monoclinic HfO2, Sc–Cu complex (Sc(Hf)–Cu(i)), spin-polarized, total moment 1 μB at charge state -1 and 0 μB at charge state -2 by HISS (remark: one charge is never the lowest (negative U); the host also self-traps holes; such values missed their lab check) -> emission width at 0 K (hole capture at charge -2) 0.52 eV
low quartz (SiO2), C–P complex (C(O)–P(Si)), spin-polarized, total moment 1 μB at charge state 0 and 0 μB at charge state -1 by HSE (remark: such values missed their lab check) -> emission width at 0 K (electron capture at charge 0) 0.67 eV, emission width at 0 K (hole capture at charge -1) 0.68 eV
β-Ga2O3 [C2/m], Li on Ga's site next to interstitial H, on the Ga site with 4 O neighbours at a mean 1.84 Å, net spin 1 μB at charge 0 and 0 μB at charge -1 by HSE (remark: such values missed their lab check) -> emission width at 0 K (electron capture at charge 0) 0.62 eV
4H-SiC [P63mc, hexagonal], Mg–Si complex (Mg(Si)–Si(C)), cubic-like C and Si lattice sites, q = +2: m_tot = 2 μ_B, q = +1: m_tot = 1 μ_B, metastable geometry used for q = +1 by HSE (remark: one charge is never the lowest (negative U); it has rearranged away from the named sites; such values missed their lab check) -> emission width at 0 K (electron capture at charge +2) 0.34 eV, emission width at 0 K (hole capture at charge +1) 0.37 eV
wurtzite AlN, Al self-interstitial, spin-polarized, total moment 1 μB at charge state +2 and 0 μB at charge state +1 by HSE (remark: one charge is never the lowest (negative U); such values missed their lab check) -> emission width at 0 K (electron capture at charge +2) 0.43 eV, emission width at 0 K (hole capture at charge +1) 0.48 eV
α-Al2O3 [R-3c], interstitial Fe, net spin 2 μB at charge +4 and 1 μB at charge +3 by HISS (remark: an unsure charge correction; such values missed their lab check) -> emission width at 0 K (electron capture at charge +4) 0.73 eV
zinc blende SiGe [F-43m, cubic], Au atom occupying a Si lattice site, atomically ordered alloy, net magnetization 1 μB/cell (q = 0), 0 μB/cell (q = -1) by HISS (remark: the spin is unsure; a lower electronic state was found; such values missed their lab check) -> emission width at 0 K (electron capture at charge 0) 0.10 eV, emission width at 0 K (hole capture at charge -1) 0.11 eV